Computed values

We ran SevenNet-l3i5+D3(BJ) (machine-learned potential) on CsSrCl3 (space group Cmcm) (+0.75% equibiaxial strain in (100)) and found that its energy relative to the unstrained cell is 0.510 meV/atom and its mean in-plane stress, positive in tension is 0.314 GPa.
We ran DFT (PBEsol) on K5AgS3 (space group P-62m) (+1.5% equibiaxial strain in (0001)) and found that its lowest optical phonon at the zone centre (negative if imaginary) is 45.05 cm⁻¹.